Task: estimate the HSE06 on r²SCAN geometries result for an O atom (bonded to 3 Ga at 1.85 to 1.89 Å) (the lower in coupling of 2 such) in amorphous Ga-Zn-O with Ga:Zn = 5:1 (sample 7, generated by quenching, no defect introduced) (remark: such values missed their lab check; a learned potential made the glass).
Answer: nuclear quadrupole coupling constant C_Q of ¹⁷O 5.24 MHz

Q: What does HSE06 on r²SCAN geometries give for an O atom (bonded to 3 In and 2 Zn at 2.09 to 2.48 Å) in amorphous oxide with a metal composition of In:Ga:Zn = 3:2:1 (sample 5, generated by quenching, no defect introduced) (remark: such values missed their lab check; a learned potential made the glass)?
A: The nuclear quadrupole coupling constant C_Q of ¹⁷O is -3.05 MHz.